Simulation summary

PtNiSi2 (space group Pmc21), +2% biaxial strain in the (010) plane
functional: LDA
lattice parameter along the a axis: 3.493 Å
cell length b: 5.642 Å
unit cell dimension c: 5.447 Å
volumetric mass density: 9.590 g/cm³
mean nearest-neighbour distance: 2.309 Å
d_min(Si–first shell): 2.281 Å

GaInAs2 (space group P3m1), -0.8% (0001) biaxial strain
functional: GFN1-xTB (tight binding)
V/N: 24.9 Å^3/atom

ZrTa5C6 (space group P-3m1), +2% uniaxial strain along [11-20]
functional: PET-OMat-S (machine-learned potential)
E(ε) − E(0): 5.770 meV per atom
longitudinal stress in uniaxial tension (+) or compression (−): 8.058 GPa

BiTiSrKO6 (space group F-43m)
functional: PBE
V/N: 13.6 Å^3/atom